Calculated properties

At the rev-vdW-DF2 level, delta-WN (P-6m2) shows a calculated energy band gap of 0.00 eV.
At the revTPSS level, Re1 Se4 Ta1 (No. 187) (cell parameters taken from TiReSe4) shows a calculated energy band gap of 0.00 eV.